First-principles data

When the (10-4) surface of Zn3Te2S [P21] is calculated with r²SCAN, the surface energy σ is 0.30 J/m^2.

We ran HSE06 on In2GeSe [I-42d] and found that its theoretical minimum direct band gap is 0.39 eV, its mass density is 5.33 g/cm³ and its energy relative to the most stable decomposition products is 20 meV/atom.

When cadmium rhodium sulfide (CdRh2S4) [Fd-3m] is calculated with DD-r2SCANH with spin-orbit coupling, the DD-r²SCANH direct–fundamental gap difference Eg,dir − Eg is 0.08 eV.

When yttrium carbide (Y4C3) [I-43d] is calculated with r²SCAN, the atomic volume is 17.5 A^3/atom.